formula	symmetry	case	method	remark	isotropic component of the ¹⁷⁷Hf hyperfine tensor [MHz]	dipolar ¹⁷⁷Hf hyperfine coupling constant T (A∥ = a_iso + 2T) [MHz]
monoclinic HfO2	P21/c	interstitial W, charge +1, spin 1/2, about C1 symmetry, nucleus: Hf with 7 O at 2.04 to 2.26 Å, 4.94 Å from the atom with the most spin	HSE06 hybrid DFT	hardly checked against measurements for such a metal; the isotropic part lacks core polarization	18.1	1.01